compound & space group & theory & formation energy [eV/atom] \\
\hline
MgAl₂GeN₄ & I4̄ & vdW-DF-cx & -1.21 \\
Ru₂GeTi & P4/mmm & MACE-MPA-0 (machine-learned potential) & -0.56 \\